| formula | symmetry | system | theory | remark | result | observed |
|---|---|---|---|---|---|---|
| Sc3InN4 | P4/mmm | Ge atom occupying an In lattice site (Ge_In), 1 in 4 | PBE | - | unit cell dimension a 3.201 Å; lattice constant c 9.139 Å; avg. dopant–NN distance (6 neighbors) 2.175 Å; atomic volume change ΔΩ/Ω_0 -1.587 % | - |
| IrCuAl2 | Cmme | neutral Cu antisite on the Ir site (Cu_Ir), 32-atom cell, from the pure elements | MACE-MPA-0 (machine-learned potential) | - | formation energy E_f 2.03 eV | - |
| rock-salt CdS | Fm-3m | - | HSE06 | - | calculated energy band gap 1.24 eV | CdS (hexagonal, P63mc): band gap 2.42 eV |
| In6Te3Se2S | Cm | - | PET-OMat-S+D3(BJ) (machine-learned potential) | - | G_VRH 12.23 GPa; E_Hill 31.79 GPa; Hill-averaged Poisson ratio 0.300 | - |
| (100) NbAs2 surface | C2/m | 12.1 Å film | PBEsol | doubtful: it includes the strain energy of another functional's geometry | surface energy 1.67 J m⁻² | - |
| Fe2PBr | P4mm | - | rev-vdW-DF2 | - | net magnetic moment μ 1.09 Bohr magnetons per atom | - |
| Al4TeSe2S | P3m1 | Cl atom occupying a Se lattice site (Cl_Se) (site 1 of 2), 1 in 8 | LDA | doubtful: it includes the strain energy of another functional's geometry | energy of substitution 0.39 eV | - |
| Bi2Sb4Se6Te3 | C2/m | 2D slab, 1 layer | LDA | - | E_form -0.14 eV per atom | - |
| CdZnTe2 | P3m1 | (11-20) surface, 9.0 Å film | HSE06@PBE | - | electron affinity (EA) 3.43 eV | - |
| GaAs | I-4m2 | under -2% of biaxial strain in the (001) plane | AM05 | - | calculated largest gap near E_F 0.245 eV; calculated ε(lowest unoccupied) − ε(highest occupied) 0.245 eV | unstrained GaAs (ZnS type, F-43m): band gap 1.35 eV (298 K) |
| In5Al2N7 | C2 | neutral In-site vacancy (V_In) (site 1 of 3), 28-atom cell, from the pure elements | LDA | doubtful: it includes the strain energy of another functional's geometry | formation energy E_f 6.27 eV | - |
| TiNiSi2 | P4/mmm | - | MACE-MPA-0 (machine-learned potential) | - | compression modulus 187 GPa | - |